DFT results

When Ga₈Se₇S (Pm, No. 6) is calculated with HSE06@PBE, the calculated band gap is 1.78 eV.
We ran LDA (VWN) on ZrVC₂ (R-3m, No. 166) and found that its calculated band gap is 0.00 eV.
When W2MoTi3Si3 (I4mm) is calculated with optB88-vdW, the calculated band gap is 0.00 eV.
When SOD-MgO (-1% biaxial strain parallel to (001)) is calculated with LDA (VWN), the calculated band gap is 2.72 eV. In the lab, unstrained MgO (rocksalt, Fm-3m) shows a band gap of 7.5 eV (direct).